DFT results

RPBE on r2SCAN geometries predicts that the midpoint of the γ-line for 1/6[11-2] slip on (111) in a disordered fcc Au0.5Pd0.5 solid solution (segregation-free) (remark: not checked against measurements) has a generalized stacking fault energy of 142 mJ/m². ωB97M-V//PBE0-D3(BJ) predicts that the gas-phase reaction ZnF2 + H2S → ZnF(SH) + HF (remark: not checked against measurements) has a reaction enthalpy at 298 K of -33.1 kJ/mol, a Gibbs energy of reaction at 298 K and 1 bar of -36 kJ/mol, a Gibbs energy of reaction at 500 K and 1 bar of -38 kJ/mol and a Gibbs energy of reaction at 700 K and 1 bar of -40 kJ/mol. RPBE gives a 4-atom In cluster on Ru(0001), with a full layer of H in fcc hollows (lowest form found, unreacted with the surface) (remark: the same calculation in r2SCAN+rVV10 missed its lab check) a binding energy per atom against isolated adatoms (positive if bound) of -0.05 eV, an energy to detach one atom as an isolated adatom of -0.09 eV, a binding energy per atom against free atoms (positive if bound) of 1.85 eV and an energy to split into adsorbed clusters of 2 and 2 atoms of -0.05 eV. B3LYP-D4/C-PCM predicts that the second transition state in the aqueous cleavage of the Ti-N bond of Ti(OOH)(OH)2-NHTi(OH)3 (a cluster model of titanium nitride in peroxide) by F⁻ (3 further explicit waters, etchant at 1 mol/L, a path on which the metal first binds the new group; at this point: Ti-N breaks) has a Ti-N distance (bond to the leaving group) of 3.011 Å and a magnitude of the imaginary frequency of 58 cm-1. r2SCAN with half a core hole gives an O atom (of a hydroxyl; neighbours In at 2.13 Å (which has 6 O), In at 2.18 Å (6 O), In at 2.25 Å (6 O); H at 0.975 Å; 0.98 Å from the defect) at interstitial H (charge +1; as a hydroxyl; nearest metals In at 2.4 Å, In at 2.5 Å, In at 2.6 Å, Ga at 3.1 Å and In at 3.1 Å) in amorphous InGaZnO_x (In/Ga/Zn molar ratio 3/1/1) (spectrum broadened by 1 eV, photon energies calibrated using the experimental ZnO peak) (remark: such values missed their lab check; a learned potential made the glass) an onset of the O K-edge absorption (where the cross-section reaches 0.25 Mb) of 534.10 eV, a centroid of the O K-edge absorption (over 528 to 548 eV) of 540.15 eV, a peak energy of the O K-edge absorption (1st of 2 peaks) of 536.6 eV and a peak energy of the O K-edge absorption (2nd of 2 peaks) of 540.0 eV. r2SCAN+rVV10 gives a reorganized amorphous HfO2 surface with fluorine after HF adsorption to a coverage of 5.0 nm⁻² (1.20 nm² slab cell) (remark: a rebuilt layer, which a real surface needn't reach; one patch of a glass that a learned potential made) a mean Bader charge (added H bonded to 1 O) of 0.65 e and a mean H-O bond length (added H bonded to 1 O) of 0.978 Å. optB88-vdW//rev-vdW-DF2 gives CH3C(CH3)N on the Al-terminated (001) surface of θ-phase CuAl2 (remark: the same calculation in rev-vdW-DF2 missed its lab check) a formation energy (against CH4(g), NH3(g) and H2(g)) of 1.30 eV. TASK gives an O vacancy with added NH near the interface of amorphous HfO2 on amorphous In2O3 (1.3 Å into the amorphous In2O3 from interface 1) (remark: one site in one model; a metastable level in HSE06; the glass itself may hold the carrier; its depth differs with its charge; the same calculation in HSE06 missed its lab check) a transition level above valence band of amorphous In2O3 (+2/+1) of 1.27 eV. PBEsol predicts that the band of the antisymmetric Si-H stretch of SiH3 bonded to Ge (2 modes per cell) at the reacting site after the step SiH4(g) → SiH3* + H* (at two bonded surface atoms (bare Ge and bare Ge)) on otherwise H-covered Ge(110) (1.4 nm² cell) (remark: the product may have lower forms) has a mean length of the stretching bonds of 1.499 Å. RPBE//rev-vdW-DF2 predicts that CH2CC adsorbed on Co/Si-terminated CoSi(100) (remark: the same calculation in rev-vdW-DF2 missed its lab check) has a formation energy (against CH4(g) and H2(g)) of 5.23 eV. DD-PBE0 predicts that interstitial O2 in amorphous In-Zn-O (In:Zn = 1:1) (mean over sites beside voids) (remark: a learned potential made the glass; not checked against measurements, and a related check on crystals missed; the sites that gave a value needn't be typical) has a transition level below conduction band (0/-1) of 0.81 eV. r2SCAN gives a freestanding nanowire (growth direction [100], diameter 0.99 nm) of NbP (I41md) (wire stoichiometry Nb8P8, 16 atoms in the 1D unit cell, temperature 300 K, axial current flow) (remark: not checked against measurements; magnetic here, unlike the bulk, perhaps spuriously) a ballistic conductance (Fermi level shifted by -0.2 eV) of 3.04 G₀, a ballistic conductance (Fermi level shifted by -0.1 eV) of 2.98 G₀, a ballistic conductance (Fermi level shifted by +0.1 eV) of 2.68 G₀ and a ballistic conductance (Fermi level shifted by +0.2 eV) of 3.89 G₀. r2SCAN predicts that Cu on Zn's site next to interstitial H in wurtzite ZnO (P63mc) (in its lowest form at each charge) (remark: not checked against measurements) has a lowest principal value of the elastic dipole (positive if it expands the crystal) (charge 0) of 3.5 eV, a middle principal value of the elastic dipole (positive if it expands the crystal) (charge 0) of 6.5 eV and a highest principal value of the elastic dipole (positive if it expands the crystal) (charge 0) of 7.5 eV. ωB97M-V//ωB97X-D3(BJ) predicts that the fragmentation of gas-phase P(NCO)3⁺ to NCO⁺ and neutral P(NCO)2 (remark: not checked against measurements) has a dissociation energy at 0 K of 6.24 eV. PBEsol predicts that the W impurity on the (110) surface of Mo (Im-3m) ((5 4 -1) vicinal slab, no reconstruction, steps ∥ [1-11], terraces 11.5 Å across, 1 step-bound W adatom/8.1 Å of step) has a height above the unrelaxed step edge of -0.32 Å, an offset from the unrelaxed step edge towards the lower terrace of 2.43 Å and a shortest W-Mo distance of 2.39 Å. RPBE on r2SCAN+rVV10 geometries gives one Bi atom on free-standing monolayer h-BN with a four-atom hole (one N and its three neighbours) whose 6 rim atoms each carry one H (remark: not checked against measurements; assumes that the spin changes freely) a barrier to pass through the sheet from where it lands of 2.68 eV.